Within r²SCAN+rVV10, a-Te0.51As0.29Sb0.2 (remark: a learned potential made the glass) is found to have a harmonic heat capacity (500 K) of 0.222 J/(g K) and a harmonic heat capacity (600 K) of 0.223 J/(g K).
amorphous Zr37La31Al25Nb7 oxide was studied in r²SCAN+rVV10 (remark: a learned potential made the glass), where its harmonic heat capacity (500 K) equals 0.519 J/(g K) and its harmonic heat capacity (600 K) equals 0.536 J/(g K).
Within r²SCAN+rVV10, amorphous Pb42Ge25Bi21Nb12 oxide (remark: a learned potential made the glass) is found to have a harmonic heat capacity (500 K) of 0.312 J/(g K) and a harmonic heat capacity (600 K) of 0.320 J/(g K).
amorphous silicon oxynitride (SiON0.667) was studied in r²SCAN+rVV10 (remark: a learned potential made the glass), where its harmonic heat capacity (100 K) equals 0.204 J/(g K), its harmonic heat capacity (150 K) equals 0.356 J/(g K), its harmonic heat capacity (200 K) equals 0.491 J/(g K), its harmonic heat capacity (250 K) equals 0.609 J/(g K), its harmonic heat capacity (300 K) equals 0.708 J/(g K) and its harmonic heat capacity (400 K) equals 0.860 J/(g K).
Within r²SCAN+rVV10, a-Bi0.69Al0.21Si0.1Ox (remark: a learned potential made the glass) is found to have a harmonic heat capacity (500 K) of 0.321 J/(g K) and a harmonic heat capacity (600 K) of 0.331 J/(g K).
amorphous Zr60Ti40 oxide was studied in r²SCAN+rVV10 (remark: a learned potential made the glass), where its harmonic heat capacity (500 K) equals 0.627 J/(g K) and its harmonic heat capacity (600 K) equals 0.649 J/(g K).
Within r²SCAN+rVV10, a-Ta0.52Ti0.21Ge0.2Hf0.07Ox (remark: a learned potential made the glass) is found to have a harmonic heat capacity (100 K) of 0.148 J/(g K), a harmonic heat capacity (150 K) of 0.220 J/(g K), a harmonic heat capacity (200 K) of 0.277 J/(g K), a harmonic heat capacity (250 K) of 0.320 J/(g K), a harmonic heat capacity (300 K) of 0.353 J/(g K) and a harmonic heat capacity (400 K) of 0.397 J/(g K).
Within r²SCAN+rVV10, amorphous strontium boron aluminum silicon oxynitride (Sr0.31B0.28Al0.23Si0.18O0.688N0.498) (remark: a learned potential made the glass) is found to have a harmonic heat capacity (100 K) of 0.236 J/(g K), a harmonic heat capacity (150 K) of 0.350 J/(g K), a harmonic heat capacity (200 K) of 0.445 J/(g K), a harmonic heat capacity (250 K) of 0.522 J/(g K), a harmonic heat capacity (300 K) of 0.586 J/(g K) and a harmonic heat capacity (400 K) of 0.679 J/(g K).
Within r²SCAN+rVV10, a-Sn0.58In0.24Mg0.18Ox (remark: a learned potential made the glass) is found to have a harmonic heat capacity (500 K) of 0.472 J/(g K) and a harmonic heat capacity (600 K) of 0.487 J/(g K).
Within r²SCAN+rVV10, amorphous Hf70Ta30 oxide (remark: a learned potential made the glass) is found to have a harmonic heat capacity (100 K) of 0.119 J/(g K), a harmonic heat capacity (150 K) of 0.175 J/(g K), a harmonic heat capacity (200 K) of 0.219 J/(g K), a harmonic heat capacity (250 K) of 0.252 J/(g K), a harmonic heat capacity (300 K) of 0.276 J/(g K) and a harmonic heat capacity (400 K) of 0.308 J/(g K).
Within r²SCAN+rVV10, a-S0.5Ge0.36Te0.14 (remark: a learned potential made the glass) is found to have a harmonic heat capacity (500 K) of 0.400 J/(g K) and a harmonic heat capacity (600 K) of 0.405 J/(g K).
amorphous Fe68Zr20P12 was studied in r2SCAN meta-GGA (remark: a learned potential made the glass), where its harmonic heat capacity (500 K) equals 0.404 J/(g K) and its harmonic heat capacity (600 K) equals 0.407 J/(g K).
Within r²SCAN+rVV10, a-Nb0.63Ti0.37Ox (remark: a learned potential made the glass) is found to have a harmonic heat capacity (500 K) of 0.641 J/(g K) and a harmonic heat capacity (600 K) of 0.665 J/(g K).
Within r²SCAN+rVV10, a-Ga0.85Si0.15Ox (remark: a learned potential made the glass) is found to have a harmonic heat capacity (500 K) of 0.626 J/(g K) and a harmonic heat capacity (600 K) of 0.652 J/(g K).
amorphous Si82Y18 oxynitride with 39% N was studied in r²SCAN+rVV10 (remark: a learned potential made the glass), where its harmonic heat capacity (500 K) equals 0.815 J/(g K) and its harmonic heat capacity (600 K) equals 0.867 J/(g K).
Fe0.67B0.27Ta0.06 metallic glass was studied in r2SCAN meta-GGA (remark: a learned potential made the glass), where its harmonic heat capacity (500 K) equals 0.451 J/(g K) and its harmonic heat capacity (600 K) equals 0.461 J/(g K).
Within r²SCAN+rVV10, amorphous silicon aluminum oxynitride (Si0.67Al0.33O0.976N0.573) (remark: a learned potential made the glass) is found to have a harmonic heat capacity (100 K) of 0.210 J/(g K), a harmonic heat capacity (150 K) of 0.369 J/(g K), a harmonic heat capacity (200 K) of 0.511 J/(g K), a harmonic heat capacity (250 K) of 0.631 J/(g K), a harmonic heat capacity (300 K) of 0.732 J/(g K) and a harmonic heat capacity (400 K) of 0.880 J/(g K).
amorphous Ni60Fe13B12Si10Cr5 was studied in r2SCAN meta-GGA (remark: a learned potential made the glass), where its harmonic heat capacity (500 K) equals 0.482 J/(g K) and its harmonic heat capacity (600 K) equals 0.490 J/(g K).
amorphous W51Ti49 was studied in r2SCAN meta-GGA (remark: a learned potential made the glass; some cells are partly ordered), where its harmonic heat capacity (100 K) equals 0.136 J/(g K), its harmonic heat capacity (150 K) equals 0.170 J/(g K), its harmonic heat capacity (200 K) equals 0.187 J/(g K), its harmonic heat capacity (250 K) equals 0.195 J/(g K), its harmonic heat capacity (300 K) equals 0.200 J/(g K) and its harmonic heat capacity (400 K) equals 0.206 J/(g K).
a-Al0.6Ba0.4Ox was studied in r²SCAN+rVV10 (remark: a learned potential made the glass), where its harmonic heat capacity (500 K) equals 0.544 J/(g K) and its harmonic heat capacity (600 K) equals 0.566 J/(g K).
amorphous hafnium scandium aluminum oxynitride (Hf0.64Sc0.28Al0.08O1.279N0.361) was studied in r²SCAN+rVV10 (remark: a learned potential made the glass), where its harmonic heat capacity (500 K) equals 0.379 J/(g K) and its harmonic heat capacity (600 K) equals 0.392 J/(g K).
a-Ta0.73Hf0.19Nb0.08Ox was studied in r²SCAN+rVV10 (remark: a learned potential made the glass), where its harmonic heat capacity (100 K) equals 0.128 J/(g K), its harmonic heat capacity (150 K) equals 0.188 J/(g K), its harmonic heat capacity (200 K) equals 0.235 J/(g K), its harmonic heat capacity (250 K) equals 0.271 J/(g K), its harmonic heat capacity (300 K) equals 0.297 J/(g K) and its harmonic heat capacity (400 K) equals 0.332 J/(g K).
Within r²SCAN+rVV10, a-Te0.86Sb0.14 (remark: a learned potential made the glass) is found to have a harmonic heat capacity (500 K) of 0.195 J/(g K) and a harmonic heat capacity (600 K) of 0.196 J/(g K).
a-Al0.58B0.23Si0.19Ox was studied in r²SCAN+rVV10 (remark: a learned potential made the glass), where its harmonic heat capacity (500 K) equals 1.04 J/(g K) and its harmonic heat capacity (600 K) equals 1.11 J/(g K).